{"compound": "CsKNaP", "space_group": "#164", "system": "neutral potassium-on-sodium antisite defect (KNa), 32-atom cell, chemical potentials of the pure elements", "method": "SevenNet-l3i5 (machine-learned potential)", "formation energy [eV]": 0.36}
{"compound": "NNb₃Si(110) slab", "space_group": "#63", "system": "9.4 Å thick", "method": "DFT (PBEsol)", "surface energy [J/m²]": 2.65}
{"compound": "BiIr₄Sb₃Se₄", "space_group": "#146", "method": "BLYP", "electron effective mass [electron masses]": 0.26}
{"compound": "In4GaAlP6", "space_group": "P3m1", "method": "r2SCAN meta-GGA", "lattice constant a [Å]": 4.070, "lattice constant c [Å]": 19.99}
{"compound": "HfP2O6ClF", "space_group": "P3m1", "method": "SevenNet-0+D3(BJ) (machine-learned potential)", "volume [Å³ per atom]": 15.9}
{"compound": "Au₃Y₄Zn", "space_group": "#123", "system": "neutral zinc vacancy (VZn), 32-atom cell, chemical potentials of the pure elements", "method": "DFT (PBEsol)", "formation energy [eV]": 1.30}
{"compound": "Fe2SiGe", "space_group": "P21", "method": "HSE06 hybrid DFT", "calculated band gap [eV]": 0.00}
{"compound": "AuPdPtTi", "space_group": "#119", "method": "DFT (PBEsol)", "lowest optical phonon at the zone centre (negative if imaginary) [cm⁻¹]": 128.7}
{"compound": "Be2CdZn2Se5", "space_group": "R3m", "system": "neutral Se vacancy (next to 4 Zn), 40-atom cell, from the pure elements", "method": "HSE06 hybrid DFT", "formation energy [eV]": 3.85}
{"compound": "β1-AlCu₃", "space_group": "#225", "system": "tungsten incorporated on the copper sublattice (WCu) (next to 4 Al and 4 Cu), 1-in-24 replacement", "method": "OFR2", "density of states within about 0.4 eV of the Fermi level [states/eV per atom]": 0.366}
{"compound": "ordered Hf₀.₅Zr₂.₅C₂(100) slab", "space_group": "#12", "system": "6.9 Å thick", "method": "HSE06 hybrid DFT", "remark": "doubtful", "work function [eV]": 3.02}
{"compound": "ordered Ta₀.₁₂₅Nb₀.₈₇₅As₀.₂₅P₀.₇₅", "space_group": "#8", "system": "neutral niobium vacancy (VNb) (site 2 of 7), 32-atom cell, chemical potentials of the pure elements", "method": "MACE-MPA-0 (machine-learned potential)", "formation energy [eV]": 2.69}